Calculated properties

Within r²SCAN, CrLiNaO$_{4}$ (space group #24) is found to have a calculated band gap of 2.95 eV. Within GW (G0W0@r2SCAN), sodium lanthanum oxide (space group #141) (start: r²SCAN) is found to have a calculated band gap of 5.19 eV. mercury dihydride (space group #36) was studied in HSE, where its calculated band gap equals 3.43 eV. Within r²SCAN, Co$_{8}$H (space group #166) is found to have a calculated band gap of 0.00 eV. zirconium nitride iodide (space group #14) was studied in r2SCAN+rVV10, where its calculated band gap equals 1.95 eV. Li2CrH7 (space group I4/mmm) was studied in HSE, where its calculated band gap equals 1.94 eV. RuLi$_{3}$O$_{4}$ (space group #91) was studied in HSE, where its calculated band gap equals 2.82 eV. Within HSE, Ba2OsH6 (space group Fm-3m) is found to have a calculated band gap of 3.12 eV. Ti3N3IBr2 (space group Pmmn) was studied in HSE, where its calculated band gap equals 1.38 eV. Lu$_{6}$Sr$_{4}$O$_{13}$ (space group #11) was studied in r2SCANh, where its calculated band gap equals 4.81 eV. LiTiSi2O6 (space group C2/c) was studied in r²SCAN, where its calculated band gap equals 0.48 eV. Within HSE, cesium periodate (space group #125) is found to have a calculated band gap of 4.43 eV.